crystal & space group & case & theory & result \\
\hline
cubic Al₃BN₄ & No. 215 & +1% biaxial strain in (110), no Poisson relaxation & PET-OMat-S (machine-learned potential) & E_strain 3.332 meV per atom; half-trace of the in-plane stress tensor (compression negative) 5.476 GPa \\
tetragonal ordered Cd₀.₂Mg₀.₈S₀.₈Se₀.₂ & No. 119 & (110) plane strained biaxially by -4.5% & r²SCAN+D4 & E_strain 17.79 meV per atom; half-trace of the in-plane stress tensor (compression negative) -2.841 GPa \\
rhombohedral ordered Sn₀.₄Ge₀.₂Si₀.₄ & No. 166 & +1.6% biaxial strain in (0001), no Poisson relaxation & PET-MAD-S 1.6 (machine-learned potential) & E_strain 5.392 meV per atom; half-trace of the in-plane stress tensor (compression negative) 2.004 GPa \\
monoclinic RbTlCuAuI₄ & No. 5 & +1% [100] uniaxial strain & rev-vdW-DF2 & E_strain 0.286 meV per atom; σ_uniaxial (tensile > 0) 0.247 GPa \\
Mg2AsP7 & P1 & -1% biaxial strain in the (001) plane & r²SCAN+D3(BJ) & E_strain 1.542 meV per atom; half-trace of the in-plane stress tensor (compression negative) -1.264 GPa \\
InSbSe3 & Cmc21 & +3% uniaxial strain along [100] & r²SCAN+D3(BJ) & E_strain 5.011 meV per atom; σ_uniaxial (tensile > 0) 1.960 GPa \\
V2Ru3Zn & P4/mmm & -2.4% uniaxial strain along [001] & HSE12 & E_strain 7.559 meV per atom; σ_uniaxial (tensile > 0) -7.710 GPa \\
wurtsalt ZnZrN2 & P3m1 & +3% biaxial strain in the (0001) plane, other dimensions held & LDA & E_strain 32.55 meV per atom; half-trace of the in-plane stress tensor (compression negative) 13.76 GPa \\
ZrSn2S5Se & P3m1 & +1.6% biaxial strain in the (0001) plane & PET-OMat-S+D3(BJ) (machine-learned potential) & E_strain 5.295 meV per atom; half-trace of the in-plane stress tensor (compression negative) 2.235 GPa \\
rhombohedral Li₃MoO₃F₃ & No. 146 & +2% biaxial strain in (0001), no Poisson relaxation & PBEsol & E_strain 3.748 meV per atom; half-trace of the in-plane stress tensor (compression negative) 2.808 GPa \\
rhombohedral ordered In₀.₇₅Ga₀.₂₅Se₀.₅S₀.₅ & No. 160 & +3% [112̄0] uniaxial strain & PET-OMat-S+D3(BJ) (machine-learned potential) & E_strain 4.305 meV per atom; σ_uniaxial (tensile > 0) 1.726 GPa \\
trigonal InAl₂N₃ & No. 156 & -1% [0001] uniaxial strain & r²SCAN-L & E_strain 1.428 meV per atom; σ_uniaxial (tensile > 0) -3.553 GPa \\
orthorhombic Ba₂Tl₂O₅ & No. 46 & (001) plane strained biaxially by -1.2% & r2SCAN & E_strain 2.411 meV per atom; half-trace of the in-plane stress tensor (compression negative) -1.750 GPa \\
rhombohedral magnesium cyanamide & No. 166 & (0001) plane strained biaxially by +2.25% & LDA & E_strain 5.138 meV per atom; half-trace of the in-plane stress tensor (compression negative) 3.922 GPa \\
Y4Se3SCl4 & Fmm2 & +2.25% shear strain between [100] and [001] & vdW-DF3-opt1 & E_strain 0.286 meV per atom; shearing stress 0.147 GPa \\
monoclinic Rb₄HCl₂Br & No. 10 & +1% axial strain along [100] at fixed cross-section & PBEsol & E_strain 0.254 meV per atom; σ_uniaxial (tensile > 0) 0.231 GPa \\